formula, space group, system, functional, remark, highest optical phonon frequency at Γ [cm⁻¹], experimental value
Hg2PBr, "R3m, rhombohedral", -, PET-MAD-S 1.6 (machine-learned potential), without LO-TO splitting, 301, -
Al3PAsSb, P3m1, +0.75% shear strain between [0001] and [11-20], DFT (r2SCAN), without LO-TO splitting, 433, -
TiMo, "Cmmm, orthorhombic", -, DFT-PBE, without LO-TO splitting, 229, -
LiInO2, I41/amd, +1% uniaxial strain along [001], DFT-PBE, without LO-TO splitting, 532, -
InAlAsBi, P3m1, on the lattice of InAlAsSb, MACE-MPA-0 (machine-learned potential), without LO-TO splitting, 290, -
bismuth (Bi), -, 2D form, DFT-PBEsol, without LO-TO splitting, 146, -
rhombohedral graphite (carbon), "R-3m, rhombohedral", -, vdW-DF-cx, without LO-TO splitting, 1583, "C (diamond, Fd-3m): highest zone-centre phonon = 1332 cm⁻¹ (single crystal, T2g, Raman)"
ordered W0.25Mo0.75, "P2/m, monoclinic", -, PET-OMat-S (machine-learned potential), without LO-TO splitting, 250, -
HfTiNi2Sn2, Pmn21, -, DFT-PBE, without LO-TO splitting, 257, -
ZrS3, P21/m, "+2% biaxial strain in the (001) plane, other dimensions held", rVV10, without LO-TO splitting, 501, "unstrained ZrS3 (ZrSe3 type, P21/m): highest zone-centre phonon = 530 cm⁻¹ (Ag mode, S-S pair stretch, Raman)"
ordered Rb0.4K0.6Cl, "C2/m, monoclinic", -, SevenNet-0+D3(BJ) (machine-learned potential), without LO-TO splitting, 151, -
ordered Ge0.125Si0.875, "P-43m, cubic", "-2.25% (001) biaxial strain, out-of-plane dimension fixed", DFT-PBEsol, without LO-TO splitting, 525, -
WMo, Cmmm, -3.6% biaxial strain in the (001) plane, MACE-MPA-0 (machine-learned potential), without LO-TO splitting, 249, -
Ba2ZrNbO6, "Fm-3m, cubic", -, MACE-MPA-0 (machine-learned potential), without LO-TO splitting, 642, -
Pr3ZnC, "Pm-3m, cubic", -, SevenNet-l3i5 (machine-learned potential), without LO-TO splitting, 232, -
LuNi2Si2, I4/mmm, -3% biaxial strain in the (001) plane, DFT (r2SCAN), without LO-TO splitting, 428, -